Calculated properties

r²SCAN+rVV10 gives Tl2PdI5Cl (No. 7) a net spin moment of 0.0 μB per atom.

r²SCAN+rVV10 predicts that NaC4Bi2 (No. 11) has a net spin moment of 0.0 μB per atom.